transition-state theory on rev-vdW-DF2//r2SCAN+rVV10 run on α-quartz SiO2(0001) with a geminal silanol density of 9.7 nm⁻², etch step (*O)SiF3 + MeOH(g) → *OH + SiF3(OCH3)(g) (MeOH breaking the last Si-O back bond; once the site has reacted with 1 HF), cell area 1.44 nm² (remark: r2SCAN+rVV10 missed its lab check on barriers) finished: log10 of the rate of crossing the barrier in s⁻¹ (from the gas at 1 Torr, per free site, 25 °C) = -8.8, log10 of the rate of crossing the barrier in s⁻¹ (from the gas at 1 Torr, per free site, 250 °C) = -4.8, log10 of the rate of crossing the barrier in s⁻¹ (from the gas at 1 Torr, per free site, 600 °C) = -2.5, log10 of the rate constant of crossing the barrier in s⁻¹ (from the adsorbed state, 25 °C) = -4.5, log10 of the rate constant of crossing the barrier in s⁻¹ (from the adsorbed state, 250 °C) = 3.3, log10 of the rate constant of crossing the barrier in s⁻¹ (from the adsorbed state, 600 °C) = 7.5
transition-state theory on rev-vdW-DF2//r2SCAN+rVV10 run on F/Si(100)-(2×1) with F-Si-Si-F dimers, etch step F2(g) → F (on a further Si and a further Si) + F (on a further Si), with the surface's Si-Si parted (the first reaction of F2 near the Si-O back bond of (*O)2(*SiF)SiF; O inserted in two of its back bonds), cell area 1.18 nm² (remark: r2SCAN+rVV10 missed its lab check on barriers; another bond may react more easily; the saddle may be that of another motion) finished: log10 of the rate of crossing the barrier in s⁻¹ (from the gas at 1 Torr, per free site, 25 °C) = 4.4, log10 of the rate of crossing the barrier in s⁻¹ (from the gas at 1 Torr, per free site, 250 °C) = 4.1, log10 of the rate of crossing the barrier in s⁻¹ (from the gas at 1 Torr, per free site, 600 °C) = 4.0, log10 of the rate constant of crossing the barrier in s⁻¹ (from the adsorbed state, 25 °C) = 11.6